{"compound": "silicon vacancy close to the Si(001)/Si4O5N2 interface", "system": "site with 4 bonded Si neighbours, 5.0 Å into Si from interface 2", "method": "HSE", "remark": "one site in one model", "net spin moment (charge state +2) [μB]": 0.00, "shortest distance across the vacancy, Si-Si (charge state +2) [Å]": 2.60}